Simulation summary

| Compound | System | Functional | Remark | ΔE_a vs Nb self-diffusion, vacancy hop (barrier difference − binding) [eV] |
|---|---|---|---|---|
| Ag_Nb substitutional defect in amorphous Ni₆₀Nb₄₀ | site-averaged | r2SCAN | this method missed its lab check; a learned potential made the glass; only 2 sites gave a value; sites were chosen for an easy hop of the host's atom | -0.05 |